Simulation summary

1. gas-phase dissociative electron attachment e⁻ + Se(iPr)Cl → Se(iPr)⁻ + Cl: ωB97M-V//ωB97X-D3(BJ) (remark: not checked against measurements) thermochemical reaction threshold ΔE(0 K) 0.90 eV
2. gas-phase EI fragmentation pathway GeCl(OH)3 + e⁻ → [GeCl(OH)2]⁺ + OH + 2e⁻: CCSD(T)//ωB97X-D3(BJ) (remark: not checked against measurements) thermochemical reaction threshold ΔE(0 K) 12.40 eV
3. gas-phase dissociative electron attachment e⁻ + AlMe2(OSiMe3) → AlMe2 + OSiMe3⁻: B2GP-PLYP-D3(BJ)//ωB97X-D3(BJ) (remark: not checked against measurements) thermochemical reaction threshold ΔE(0 K) 2.98 eV
4. the gas-phase dissociative electron attachment e⁻ + SnCl2(OiPr) → SnCl2⁻ + OiPr: r2SCAN-D4//ωB97X-D3(BJ) (remark: not checked against measurements) thermochemical reaction threshold ΔE(0 K) -0.21 eV
5. NbFCl2⁺ formation from gas-phase NbFCl3 (e⁻ + NbFCl3 → NbFCl2⁺ + Cl + 2e⁻): ωB97M-V//ωB97X-D3(BJ) (remark: not checked against measurements) thermochemical reaction threshold ΔE(0 K) 12.27 eV
6. dissociative electron attachment to gas-phase HfOF yielding O⁻ and HfF: PBE0-D3(BJ)//ωB97X-D3(BJ) (remark: not checked against measurements) thermochemical reaction threshold ΔE(0 K) 5.93 eV
7. EI fragmentation PbH + e⁻ → H⁺ + Pb + 2e⁻ in the gas phase: ωB97M-V//ωB97X-D3(BJ) (remark: not checked against measurements; an atom's spin-orbit lowering may be too small) thermochemical reaction threshold ΔE(0 K) 15.43 eV
8. gas-phase dissociative ionization e⁻ + SiMe3(acac) → SiMe3 + acac⁺ (rearranged) + 2 e⁻, acac: acetylacetonato: B2GP-PLYP-D3(BJ)//ωB97X-D3(BJ) (remark: not checked against measurements) thermochemical reaction threshold ΔE(0 K) 12.60 eV
9. the gas-phase ion-pair formation e⁻ + Fe(CO)4 → Fe(CO)3⁻ + CO⁺ + e⁻: PBE0-D3(BJ)//ωB97X-D3(BJ) (remark: not checked against measurements; a ground state's spin is unsure) thermochemical reaction threshold ΔE(0 K) 13.84 eV
10. the gas-phase dissociative electron attachment e⁻ + AsH2Br → AsHBr + H⁻: CCSD(T)//ωB97X-D3(BJ) (remark: not checked against measurements) thermochemical reaction threshold ΔE(0 K) 2.21 eV
11. electron-induced loss of a singly charged bromine cation from gas-phase BiBr3 leaving neutral BiBr2 and 2 free electrons: CCSD(T)//ωB97X-D3(BJ) (remark: not checked against measurements) thermochemical reaction threshold ΔE(0 K) 14.15 eV
12. gas-phase DEA channel Si(SH)3 + e⁻ → Si(SH)2 + SH⁻: PBE0-D3(BJ)//ωB97X-D3(BJ) (remark: not checked against measurements) thermochemical reaction threshold ΔE(0 K) -0.09 eV
13. gas-phase dissociative ionization e⁻ + Te(NH2)(NEtMe) → Te(NEtMe)⁺ + NH2 + 2 e⁻: PBE0-D3(BJ)//ωB97X-D3(BJ) (remark: not checked against measurements; a ground state's spin is unsure) thermochemical reaction threshold ΔE(0 K) 9.49 eV
14. the gas-phase dissociative electron attachment e⁻ + Zr(NEtMe)3 → Zr(NEtMe)2⁻ + NEtMe: PBE0-D3(BJ)//ωB97X-D3(BJ) (remark: not checked against measurements) thermochemical reaction threshold ΔE(0 K) 3.41 eV
15. electron-attachment-induced fragmentation of vapor-phase ZrHF into ZrH⁻ and neutral F: B2GP-PLYP-D3(BJ)//ωB97X-D3(BJ) (remark: not checked against measurements; spin-contaminated) thermochemical reaction threshold ΔE(0 K) 6.13 eV
16. gas-phase ion-pair formation e⁻ + Ta(NMe2)2 → Ta(NMe2)⁺ + NMe2⁻ + e⁻: ωB97M-V//ωB97X-D3(BJ) (remark: not checked against measurements; a ground state's spin is unsure) thermochemical reaction threshold ΔE(0 K) 10.07 eV
17. the gas-phase dissociative ionization e⁻ + Se(iPr)Cl → SeCl⁺ + iPr + 2 e⁻: r2SCAN-D4//ωB97X-D3(BJ) (remark: not checked against measurements) thermochemical reaction threshold ΔE(0 K) 11.56 eV
18. ion-pair production in the gas phase (e + GeF2Br2 → GeF2Br⁺ + Br⁻ + e): CCSD(T)//ωB97X-D3(BJ) (remark: not checked against measurements) thermochemical reaction threshold ΔE(0 K) 9.17 eV
19. gas-phase dissociative ionization e⁻ + C6H5Cl → Ph⁺ + Cl + 2 e⁻, parent molecule: chlorobenzene: ωB97M-V//ωB97X-D3(BJ) thermochemical reaction threshold ΔE(0 K) 12.29 eV
20. the gas-phase dissociative ionization e⁻ + SnMe(OMe) → SnMe + OCH3⁺ (rearranged) + 2 e⁻: PBE0-D3(BJ)//ωB97X-D3(BJ) (remark: not checked against measurements) thermochemical reaction threshold ΔE(0 K) 10.55 eV
21. gas-phase dissociative ionization e⁻ + GaHEt2 → GaHEt⁺ + C2H5 + 2 e⁻: ωB97M-V//ωB97X-D3(BJ) (remark: not checked against measurements) thermochemical reaction threshold ΔE(0 K) 9.27 eV
22. gas-phase dissociative ionization e⁻ + EtC≡CEt → CH3CH2CCCH2 + CH3⁺ + 2 e⁻, parent molecule: 3-hexyne: PBE0-D3(BJ)//ωB97X-D3(BJ) thermochemical reaction threshold ΔE(0 K) 13.11 eV
23. gas-phase dissociative electron attachment e⁻ + BHMeCl → BHMe + Cl⁻: PBE0-D3(BJ)//ωB97X-D3(BJ) (remark: not checked against measurements) thermochemical reaction threshold ΔE(0 K) 1.78 eV
24. gas-phase ion-pair formation e⁻ + AlHPh → AlH⁺ + Ph⁻ + e⁻: B2GP-PLYP-D3(BJ)//ωB97X-D3(BJ) (remark: not checked against measurements) thermochemical reaction threshold ΔE(0 K) 9.55 eV